First-principles data

Crystal & Space group & Theory & Remark & net spin moment [μ_B/atom] \\
\hline
orthorhombic Li$_2$Te$_2$O$_5$ & Pccn, no. 56 & r²SCAN & - & 0.00 \\
trigonal Tl$_2$SrO$_2$ (thallium strontium oxide) & P$\bar{3}$m1, no. 164 & r²SCAN & - & 0.00 \\
trigonal KNaCdTe$_2$ (potassium sodium cadmium telluride) & P3m1, no. 156 & r²SCAN & - & 0.00 \\
monoclinic IrSb$_2$ (iridium antimonide) & P2$_1$/c, no. 14 & r²SCAN & - & 0.00 \\
trigonal FeScIrO$_6$ (iron scandium iridium oxide) & P312, no. 149 & r²SCAN+U & the magnetic order is undecided & 0.00 \\
hexagonal intermetallic TmPdSn & P$\bar{6}$2m, no. 189 & GGA-PBE & 4f moments left out & 0.00 \\
TmPt3Ag2 & R3m & r²SCAN & 4f moments left out & 0.00 \\
monoclinic LiMg$_2$AlTe$_4$ (lithium magnesium aluminum telluride) & Pc, no. 7 & HSE & - & 0.00 \\
MgSc2Cl6 & Fdd2 & r²SCAN & - & 0.00 \\
rhombohedral KSb(BO$_3$)$_2$ & R$\bar{3}$, no. 148 & r²SCAN & - & 0.00 \\
trigonal TaMoCN & P3m1, no. 156 & GGA-PBE & - & 0.00 \\
triclinic Mg$_5$B$_6$O$_{14}$ & P$\bar{1}$, no. 2 & PBE0 & - & 0.00 \\
hexagonal intermetallic LuCo$_2$ & P6$_3$/mmc, no. 194 & r²SCAN & - & 0.86 \\
cubic CrSbS & P2$_1$3, no. 198 & r²SCAN & - & 1.00 \\
huntite-type YFe$_3$(BO$_3$)$_4$ & R32, no. 155 & r²SCAN+U & - & 0.00 \\
BaFeSi & P21/m & r²SCAN & - & 0.00 \\